Computed values

When the (110) surface of TaNbMo2 in P4/mmm (9.0 Å film) is calculated with HSE06, the calculated bandgap energy is 0.00 eV.